Calculated properties

Crystal  Symmetry  System  Theory  Remark  Result  lab value
zirconium chromium boride (Zr2CrB2)  P4/mbm, #127  (001) in-plane biaxial strain of +1%  PBEsol  not the ground state  density of states within about 0.2 eV of the Fermi level 0.713 states/eV per atom; spin polarisation near the Fermi level -45.39 %; largest spin moment on one atom 0.970 μB  -
YAu2 intermetallic  I4/mmm, #139  in the ScAu2 lattice  PBEsol  -  density of states within about 0.2 eV of the Fermi level 0.329 states/eV per atom; mean Fermi velocity 6.994 10⁵ m/s; Drude plasma energy (mean over directions) 5.168 eV; Drude plasma energy (in the basal plane) 5.294 eV; Drude plasma energy (along c) 4.907 eV; resistivity times mean free path, ρλ (mean over directions) 14.27 10⁻¹⁶ Ω m²  -
WPt intermetallic  Pmma, #51  (100) in-plane biaxial strain of -3%  SCAN  -  density of states within about 0.2 eV of the Fermi level 0.497 states/eV per atom; mean Fermi velocity 4.922 10⁵ m/s  -
WMo6 intermetallic  Fmmm, #69  -  PBEsol  -  density of states within about 0.2 eV of the Fermi level 0.566 states/eV per atom  -
CSi9  R3m  -  RPBE  -  density of states within about 0.2 eV of the Fermi level 0.038 states/eV per atom  -
CuPt-type GaAs0.5Sb0.5  -  in the Al2AsSb lattice  LDA  doubtful  density of states within about 0.2 eV of the Fermi level 0.024 states/eV per atom  -
B1 vanadium monocarbide  -  in the VN lattice  MS2  -  density of states within about 0.2 eV of the Fermi level 0.522 states/eV per atom; mean Fermi velocity 5.007 10⁵ m/s  -
Pt2GeSi  P4mm  -  PBEsol  -  density of states within about 0.2 eV of the Fermi level 0.160 states/eV per atom; mean Fermi velocity 7.797 10⁵ m/s  -
titanium niobium nitride (Ti2NbN3)  Immm, #71  -  PBEsol  -  density of states within about 0.2 eV of the Fermi level 0.406 states/eV per atom  -
europium aluminum silicide (EuAl2Si2)  P-3m1, #164  in the CaAl2Si2 lattice  PBE  doubtful  density of states within about 0.2 eV of the Fermi level 0.584 states/eV per atom; spin polarisation near the Fermi level 74.99 %  -
Hf4CO3  Pmmm  on the lattice of Hf4CN3  PBE  -  density of states within about 0.2 eV of the Fermi level 0.424 states/eV per atom  -
CoFe intermetallic  R-3m, #166  initialized in the R-3m phase  PBEsol  -  density of states within about 0.2 eV of the Fermi level 1.086 states/eV per atom; spin polarisation near the Fermi level -56.86 %; largest spin moment on one atom 2.519 μB  Fe0.5Co0.5 (B2, Pm-3m): ordered moment = 3 μB (for Fe, ordered alloy, approximate value, polarised neutron diffraction)
lead bismuth ruthenium oxide (PbBi2RuO6)  Pmm2, #25  -  SCAN  -  density of states within about 0.2 eV of the Fermi level 0.199 states/eV per atom  -
tungsten niobium carbide (WNb2C3)  P-3m1, #164  (0001) in-plane biaxial strain of +2%  revPBE  -  density of states within about 0.2 eV of the Fermi level 0.418 states/eV per atom  -
Ru2Co5Ni intermetallic  P4/mmm, #123  -  LDA  -  density of states within about 0.2 eV of the Fermi level 1.393 states/eV per atom; spin polarisation near the Fermi level -20.58 %; largest spin moment on one atom 1.524 μB  -
HgSeSnTe  R3m, #160  -  LDA  -  density of states within about 0.2 eV of the Fermi level 0.406 states/eV per atom; mean Fermi velocity 7.442 10⁵ m/s  -
CoAg intermetallic  P4/mmm, #123  -  SCAN  -  density of states within about 0.2 eV of the Fermi level 0.384 states/eV per atom; spin polarisation near the Fermi level -37.13 %; largest spin moment on one atom 2.011 μB  -
TiNbMo2 intermetallic  Imm2, #44  -  LDA  -  density of states within about 0.2 eV of the Fermi level 0.838 states/eV per atom  -
ordered Sn0.5Ge0.5Se2  P2/m, #10  uniaxial [001] strain of -1%  PBE+D3(BJ)  doubtful  density of states within about 0.2 eV of the Fermi level 0.135 states/eV per atom  -
MnFeCu3Ni3 intermetallic  P-4m2, #115  -  PBEsol  -  density of states within about 0.2 eV of the Fermi level 0.965 states/eV per atom; spin polarisation near the Fermi level -62.19 %; largest spin moment on one atom 3.455 μB  -
CGe2Si2Sn  P3m1, #156  -  LAK  doubtful: the cell's symmetry or starting geometry may have kept it from a lower structure  density of states within about 0.2 eV of the Fermi level 0.244 states/eV per atom  -
Ge5As3  P4/mmm  P4/mmm order with 58% unlike pairs  WC  doubtful  density of states within about 0.2 eV of the Fermi level 0.502 states/eV per atom  -
B2 AgSc  Pm-3m, #221  -  PBEsol  -  density of states within about 0.2 eV of the Fermi level 0.833 states/eV per atom; mean Fermi velocity 4.490 10⁵ m/s  -
B2 AuMg  Pm-3m, #221  -  LDA  -  density of states within about 0.2 eV of the Fermi level 0.272 states/eV per atom; mean Fermi velocity 13.07 10⁵ m/s  -